Computed values

[RPBE on rescaled r2SCAN geometries] cubic Nb-Al compound Nb3Al (Pm-3n), suspended 0.46 nm diameter [110]-oriented nanowire, 7 atoms per unit cell, composition Al2Nb5: Fermi-level DOS per atom = 0.824 states/(eV atom)
[LDA on PBEsol geometries] cubic Ni-Al compound NiAl (Pm-3m), random substitution of nickel by palladium, Ni-site fraction 12%, overall site fraction 6.1/100: Fermi-level DOS per atom = 0.38 states/(eV atom)
[PBEsol + non-self-consistent spin-orbit coupling on rescaled r2SCAN geometries] hexagonal tantalum nitride (TaN) (P-6m2), freestanding 1.3 nm (0001) film, 9 atomic layers thick, Ta-terminated top and bottom, top side covered with 6.7 ordered N adatoms per nm² (remark: a slightly lower magnetic state may exist): N(EF) per atom of the conductor = 0.305 states/(eV atom)
[PBEsol + non-self-consistent spin-orbit coupling on rescaled r2SCAN geometries] orthorhombic palladium silicide (PdSi) (Pnma), freestanding 0.86 nm (010) film, 5-atomic-layer-thick film: Fermi-level DOS per atom = 0.432 states/(eV atom)
[RPBE on rescaled r2SCAN geometries] tetragonal Al-Ti compound Al3Ti (I4/mmm), suspended 0.47 nm diameter [110]-oriented nanowire, Al3Ti-type (D022), 6 atoms per axial period, composition Al4Ti2 (remark: partly reconstructed from the ideal cut): N(EF) (with broadening, EF within the gap) = 0.0612 states/(eV atom)
[PBEsol + non-self-consistent spin-orbit coupling on rescaled r2SCAN geometries] cubic Ir (Fm-3m), freestanding 5.01 nm (100) film, 26-atomic-layer-thick film: Fermi-level DOS per atom = 0.954 states/(eV atom)
[RPBE on rescaled r2SCAN geometries] trigonal Ni-Al compound Ni2Al3 (P-3m1), freestanding 0.4 nm (11-20) film, 2-atomic-layer-thick film: Fermi-level DOS per atom = 0.865 states/(eV atom)
[LDA on PBEsol geometries] hexagonal Ru (P63/mmc), random substitution of ruthenium by manganese, 3.1 per 100 host sites, ferromagnetic initial configuration: Fermi-level DOS per atom = 0.87 states/(eV atom)
[PBEsol + non-self-consistent spin-orbit coupling on rescaled r2SCAN geometries] IrSi (Pnma), free-standing 0.81 nm diameter [100] nanowire, 20 atoms per repeat, as Ir10Si10 (remark: partly reconstructed from the ideal cut): Fermi-level DOS per atom = 0.341 states/(eV atom)
[r2SCAN] VSi2 (P6222), free-standing 1.07 nm thick (10-11) film, 23 atomic layers, both faces Si-terminated and cut 0.60 Å above the next Si layer (remark: magnetic here, unlike the bulk, perhaps spuriously; functionals differ widely on its moments): Fermi-level DOS per atom = 0.531 states/(eV atom)
[PBEsol on rescaled r2SCAN geometries] Cu2Al3 (P-3m1), free-standing 0.48 nm diameter [10-10] nanowire, 9 atoms per repeat, as Al5Cu4 (remark: partly reconstructed from the ideal cut): Fermi-level DOS per atom = 0.286 states/(eV atom)
[r2SCAN on PBEsol geometries] cubic cobalt silicide (CoSi2) (Fm-3m), random substitution of cobalt by iridium, Co-site fraction 9%, overall site fraction 2.9/100: Fermi-level DOS per atom = 0.30 states/(eV atom)